First-principles data

## Co₅Mn in Cmmm
r2SCAN results
optical dielectric constant (real part, 633 nm): -8.2
imaginary part of the dielectric function at 633 nm: 23

## Zn₃CuMg₂ in P6₃/mmc
r2SCAN results
optical dielectric constant (real part, 633 nm): -21
imaginary part of the dielectric function at 633 nm: 25